Simulation summary

Calculations on the Σ3 [1-10] asymmetric tilt grain boundary joining the (55-7) and (-1-13) planes in rocksalt MgO with DFT (r2SCAN) yield a distance of closest approach between Mg atoms of 2.68 Å, a minimum Mg-O distance of 1.87 Å and a distance of closest approach between O atoms of 2.75 Å.